Calculated properties

At the RPBE level, regular Al–O bond near the interface between amorphous In3GaZn2O8 and amorphous Al2O3 on top of it (2.8 Å into the amorphous Al2O3 from interface 2, total charge 0, reaction: Al-O + H2 → Al-H + H-O) (remark: one path at one site in one model; the products have a lower arrangement; not checked against measurements) shows a FS energy referenced to the separated reactants, neutral site and gas-phase H2 of 2.52 eV. At the hybrid DFT (HSE06) level, an O vacancy near the interface of amorphous Al2O3 on amorphous InGaZn4O7 (5.2 Å into the amorphous Al2O3 from interface 1, total charge 0, reaction: the O vacancy + H2 → 2 H on its cations) (remark: one path at one site in one model; may include a change elsewhere in the stack; not checked against measurements) shows a FS energy referenced to the separated reactants, neutral site and gas-phase H2 of -0.91 eV. At the DFT (r2SCAN) level, regular Ga–O bond near the interface between amorphous InGa3Zn2O8 and amorphous HfO2 on top of it (1.6 Å into the amorphous InGa3Zn2O8 from interface 2, total charge 0, reaction: among the atoms of Ga-O + H2, a step that breaks Ga-O, In-O, In-O, Hf-O, Hf-H and H-H and forms In-H, O-Hf and O-H) (remark: one path at one site in one model; the products have a lower arrangement; not checked against measurements) shows a FS energy referenced to the separated reactants, neutral site and gas-phase H2 of 1.88 eV. At the RPBE level, an O vacancy near the interface of orthorhombic HfO2(100) on amorphous SiO2 (0.7 Å into the orthorhombic HfO2 from interface 1, total charge 0, reaction: among the atoms of the O vacancy + H2, a step that breaks O-Si and forms Hf-O and Hf-H) (remark: one path at one site in one model; not checked against measurements) shows a FS energy referenced to the separated reactants, neutral site and gas-phase H2 of -0.89 eV.